When Ag substituting for In (8-fold site) in La3YIn4 [P4/mmm] (1 in 16) is calculated with DFT (r2SCAN), the lattice parameter along the a axis is 3.885 angstrom, the length of lattice vector c is 15.73 angstrom, the average distance from the dopant site to its 8 nearest neighbors is 3.366 angstrom and the ΔV_atom/V_atom is -0.490 %.
We ran hybrid DFT (HSE06) on tetragonal B2NP [P-4m2] and found that its lattice parameter along the a axis is 2.890 angstrom and its length of lattice vector c is 8.151 angstrom.
We ran DFT (r2SCAN) on triclinic Cu13Pd2 [P-1] and found that its lattice parameter along the a axis is 5.696 angstrom, its lattice parameter b is 5.790 angstrom and its length of lattice vector c is 6.283 angstrom.
When Hf substituting for Zr in ZrPd6In [P4/mmm] (1 in 4) is calculated with DFT (r2SCAN), the lattice parameter along the a axis is 4.003 angstrom, the length of lattice vector c is 8.001 angstrom, the average distance from the dopant site to its 12 nearest neighbors is 2.806 angstrom and the ΔV_atom/V_atom is -0.216 %.
We ran DFT (r2SCAN) on Ta5NbW3Ru3 [Pm] and found that its lattice parameter along the a axis is 6.392 angstrom, its lattice parameter b is 3.183 angstrom and its length of lattice vector c is 9.580 angstrom.
We ran hybrid DFT (HSE06) on substitutional Mn on the Mg site in trirutile Ta2MgO6 (substitution level 1/4) and found that its lattice parameter along the a axis is 4.737 angstrom, its length of lattice vector c is 9.217 angstrom, its average distance from the dopant site to its 6 nearest neighbors is 2.155 angstrom and its ΔV_atom/V_atom is 0.957 %.
We ran DFT (PBEsol) on substitutional Y on the Ca site in cubic VCa6O8 [Fm-3m] (substitution level 1/12) and found that its lattice parameter along the a axis is 9.338 angstrom, its average distance from the dopant site to its 6 nearest neighbors is 2.283 angstrom and its ΔV_atom/V_atom is 0.185 %.
We ran DFT (r2SCAN) on substitutional In on the Ti site in corundum-type Ti2O3 (substitution level 1/16) and found that its lattice parameter along the a axis is 5.120 angstrom, its length of lattice vector c is 13.84 angstrom, its average distance from the dopant site to its 6 nearest neighbors is 2.146 angstrom and its ΔV_atom/V_atom is 1.506 %.
We ran DFT (r2SCAN) on substitutional Nb on the Ta site in tetragonal TaHfN [P4/nmm] (substitution level 1/8) and found that its lattice parameter along the a axis is 3.303 angstrom, its length of lattice vector c is 7.744 angstrom, its mean shortest interatomic distance from the doping site is 2.178 angstrom and its ΔV_atom/V_atom is -0.035 %.
When substitutional Pb on the Sb site in hexagonal Zr5Sb3S [P63/mcm] (substitution level 1/12) is calculated with DFT (r2SCAN), the lattice parameter along the a axis is 8.483 angstrom, the length of lattice vector c is 6.082 angstrom, the average distance from the dopant site to its 13 nearest neighbors is 3.239 angstrom and the ΔV_atom/V_atom is 0.306 %.
When cubic SnNbK2O6 [Fm-3m] is calculated with DFT (r2SCAN), the lattice parameter along the a axis is 8.083 angstrom.
When triclinic Cd2BaK2Te4 [P-1] is calculated with DFT (r2SCAN), the lattice parameter along the a axis is 4.689 angstrom, the lattice parameter b is 9.020 angstrom and the length of lattice vector c is 9.354 angstrom.
When substitutional Ge on the In site (6-fold site) in monoclinic ordered Mg0.5Cd0.5In2O4 [C2/m] (substitution level 1/8) is calculated with DFT (r2SCAN), the lattice parameter along the a axis is 10.89 angstrom, the lattice parameter b is 6.392 angstrom, the length of lattice vector c is 6.318 angstrom, the average distance from the dopant site to its 6 nearest neighbors is 1.953 angstrom and the ΔV_atom/V_atom is -1.760 %.
When Cs2CuAuI6 [I4/mmm] is calculated with hybrid DFT (HSE06), the lattice parameter along the a axis is 8.417 angstrom, the length of lattice vector c is 12.32 angstrom, the ρ_calc is 4.901 g/cm^3, the mean nearest-neighbor separation is 2.912 angstrom and the shortest interatomic contact is 2.449 angstrom.
When rhombohedral CdPb4STe4 [R-3m] is calculated with hybrid DFT (HSE06), the lattice parameter along the a axis is 4.468 angstrom, the length of lattice vector c is 54.62 angstrom, the ρ_calc is 7.826 g/cm^3, the mean nearest-neighbor separation is 3.119 angstrom and the shortest interatomic contact is 3.032 angstrom.
When substitutional Al on the In site (site 3 of 5) in monoclinic ordered In0.625Ga0.375N [Pm] (substitution level 1/10) is calculated with DFT (r2SCAN), the lattice parameter along the a axis is 5.868 angstrom, the lattice parameter b is 3.372 angstrom, the length of lattice vector c is 10.98 angstrom, the average distance from the dopant site to its 4 nearest neighbors is 1.952 angstrom and the ΔV_atom/V_atom is -2.328 %.
When orthorhombic PdLaGe2 [Cmcm] is calculated with DFT (r2SCAN), the lattice parameter along the a axis is 4.409 angstrom, the lattice parameter b is 17.44 angstrom, the length of lattice vector c is 4.402 angstrom, the ρ_calc is 7.665 g/cm^3, the mean nearest-neighbor separation is 2.698 angstrom and the shortest interatomic contact is 2.474 angstrom.
When substitutional Cu on the Au site in tetragonal Ga7AuLa2 [P-4m2] (substitution level 1/4) is calculated with DFT (r2SCAN), the lattice parameter along the a axis is 4.395 angstrom, the length of lattice vector c is 10.44 angstrom, the average distance from the dopant site to its 4 nearest neighbors is 2.507 angstrom and the ΔV_atom/V_atom is -0.893 %.
When substitutional Mg on the Ag site in tetragonal Ag2Pd9Pt [P4/mmm] (substitution level 1/4) is calculated with DFT (r2SCAN), the lattice parameter along the a axis is 3.913 angstrom, the length of lattice vector c is 11.94 angstrom, the average distance from the dopant site to its 12 nearest neighbors is 2.776 angstrom and the ΔV_atom/V_atom is -0.331 %.
We ran DFT (r2SCAN) on substitutional Br on the Cl site (next to 1 Cu) in tetragonal CuPdCs2Cl6 [I4/mmm] (substitution level 1/24) and found that its lattice parameter along the a axis is 7.141 angstrom, its length of lattice vector c is 10.12 angstrom, its mean shortest interatomic distance from the doping site is 2.388 angstrom and its ΔV_atom/V_atom is 0.652 %.
We ran DFT (r2SCAN) on rhombohedral ordered In0.25Al0.75As0.5Sb0.5 [R3m] and found that its lattice parameter along the a axis is 4.268 angstrom and its length of lattice vector c is 41.85 angstrom.
When Ga substituting for Si (3-fold site) in ScRhNiSi3 [C2/m] (1 in 24) is calculated with DFT (r2SCAN), the lattice parameter along the a axis is 5.525 angstrom, the lattice parameter b is 5.526 angstrom, the length of lattice vector c is 12.04 angstrom, the average distance from the dopant site to its 3 nearest neighbors is 2.355 angstrom and the ΔV_atom/V_atom is 0.413 %.
When monoclinic ordered Ga0.4Al0.6Sb [Cm] is calculated with hybrid DFT (HSE06), the lattice parameter along the a axis is 14.44 angstrom, the lattice parameter b is 4.359 angstrom, the length of lattice vector c is 10.67 angstrom, the ρ_calc is 4.714 g/cm^3, the mean nearest-neighbor separation is 2.663 angstrom and the conventional-cell β is 119.5 °.
We ran DFT (r2SCAN) on Mn substituting for Co (next to 4 B, 2 Co and 9 Ni) in FeCo4Ni3B4 [Amm2] (1 in 12) and found that its lattice parameter along the a axis is 7.168 angstrom, its lattice parameter b is 4.162 angstrom, its length of lattice vector c is 7.029 angstrom, its average distance from the dopant site to its 15 nearest neighbors is 2.481 angstrom and its ΔV_atom/V_atom is 0.808 %.